Computed values

Ru(0001) surface reaction Cp → cyclo[CCHCHCHCH] + H (all species adsorbed) by optB88-vdW//rev-vdW-DF2 (remark: not checked against measurements) -> reaction energy (each species adsorbed separately) 0.40 eV
reaction RhCp(CO)* → Rh(Cp)* + CO* on Al/Rh-terminated RhAl(110) by rev-vdW-DF2 (remark: this method puts whole depositions too far uphill) -> reaction energy (each species adsorbed separately) -0.04 eV